DFT results

face-centered cubic gold(110) on top of tetragonal AlGaAs2(100) [zincblende (110)] / r2SCAN+rVV10 / shortest interatomic distance across the interface 2.48 Å / interface dipole barrier 0.309 eV
cubic indium phosphide (111)B on top of rhombohedral bismuth selenide (0001) / r2SCAN+rVV10 / ideal work of separation 0.382 J/m^2 / shortest interatomic distance across the interface 3.09 Å / interface dipole barrier 0.0575 eV